gaseous CoH(iPr-amd), name: (N,N'-diisopropylacetamidinato)hydridocobalt; PBE0-D3(BJ)//ωB97X-D3(BJ) (remark: not checked against measurements; not a one-electron transition, so may not be a spectrum's first strong band); first vertical ionization energy 7.29 eV
gaseous MgCp(iPr), name: (cyclopentadienyl)(isopropyl)magnesium; B2GP-PLYP-D3(BJ)//ωB97X-D3(BJ) (remark: not checked against measurements); first vertical ionization energy 7.98 eV; ionization energy (adiabatic) 7.23 eV
gaseous Co(acac)(C4H6), name: (acetylacetonato)(butadiene)cobalt; r2SCAN-D4//ωB97X-D3(BJ) (remark: not checked against measurements); first vertical ionization energy 7.19 eV
gaseous MgCl(NEtMe), name: chloro(ethylmethylamido)magnesium; CCSD(T)//ωB97X-D3(BJ) (remark: not checked against measurements); first vertical ionization energy 7.82 eV; ionization energy (adiabatic) 7.56 eV; electron affinity E(optimized neutral) − E(optimized anion) 0.68 eV; vertical detachment energy (VDE) of the anion 1.51 eV
gaseous SeMe(tBu), name: (tert-butyl)(methyl)selenium; ωB97M-V//ωB97X-D3(BJ); first vertical ionization energy 8.01 eV
gaseous La(NMe2)2(OH), name: bis(dimethylamido)(hydroxo)lanthanum; ωB97M-V//ωB97X-D3(BJ) (remark: not checked against measurements); first vertical ionization energy 7.30 eV; ionization energy (adiabatic) 6.56 eV; VEA 0.06 eV; electron affinity E(optimized neutral) − E(optimized anion) 0.25 eV; vertical detachment energy (VDE) of the anion 0.38 eV
gaseous YCl2(NMe2), name: dichloro(dimethylamido)yttrium; CCSD(T)//ωB97X-D3(BJ) (remark: not checked against measurements); first vertical ionization energy 8.66 eV; ionization energy (adiabatic) 8.01 eV; VEA 0.87 eV; electron affinity E(optimized neutral) − E(optimized anion) 1.07 eV; vertical detachment energy (VDE) of the anion 1.25 eV
gaseous NbF5(py), name: pentafluoro(pyridine)niobium; B2GP-PLYP-D3(BJ)//ωB97X-D3(BJ) (remark: not checked against measurements); first vertical ionization energy 10.70 eV; ionization energy (adiabatic) 10.32 eV; VEA 0.58 eV; electron affinity E(optimized neutral) − E(optimized anion) 1.24 eV; vertical detachment energy (VDE) of the anion 1.87 eV
gaseous SbH2(NHtBu), name: (tert-butylamido)dihydridoantimony; ωB97M-V//ωB97X-D3(BJ) (remark: not checked against measurements); first vertical ionization energy 8.51 eV
gaseous MgH(NEt2), name: (diethylamido)hydridomagnesium; ωB97M-V//ωB97X-D3(BJ) (remark: not checked against measurements); first vertical ionization energy 7.38 eV; ionization energy (adiabatic) 7.10 eV
gaseous Pt(CO)2(thf), name: dicarbonyl(tetrahydrofuran)platinum; ωB97M-V//ωB97X-D3(BJ) (remark: not checked against measurements); first vertical ionization energy 8.38 eV; ionization energy (adiabatic) 7.25 eV; VEA 0.18 eV; adiabatic electron affinity (anion is a weakly bound complex of fragments) 0.90 eV; E(neutral) − E(anion) at the optimised anion geometry (weakly bound fragments) 1.21 eV
gaseous ZnMe(iBu), name: isobutyl(methyl)zinc; CCSD(T)//ωB97X-D3(BJ); first vertical ionization energy 8.93 eV
gaseous Zr(SiMe3)(OMe)3, name: trimethoxo(trimethylsilyl)zirconium; ωB97M-V//ωB97X-D3(BJ) (remark: not checked against measurements); first vertical ionization energy 7.54 eV; ionization energy (adiabatic) 6.87 eV
gaseous Nb(O)H(OiPr)2, name: hydridodiisopropoxooxoniobium; ωB97M-V//ωB97X-D3(BJ) (remark: not checked against measurements); first vertical ionization energy 10.35 eV; ionization energy (adiabatic, cation rearranged) 7.01 eV; electron affinity E(optimized neutral) − E(optimized anion) 0.58 eV; vertical detachment energy (VDE) of the anion 1.39 eV
gaseous NiOCl, name: chlorooxonickel; r2SCAN-D4//ωB97X-D3(BJ) (remark: not checked against measurements; this method's vertical and adiabatic electronic energies are in an impossible order, so at least one is poor); first vertical ionization energy 11.03 eV
gaseous Co(NMe2)2, name: bis(dimethylamido)cobalt; CCSD(T)//ωB97X-D3(BJ) (remark: not checked against measurements); first vertical ionization energy 6.98 eV